Sn3Zr2Se10 (space group C2/m), two-dimensional structure, 1 layer by HSE06+D3 => IP 6.45 eV
Cd2Mg2STe3(010) surface (space group Cm), 8.9 Å film by TASK => IP 6.00 eV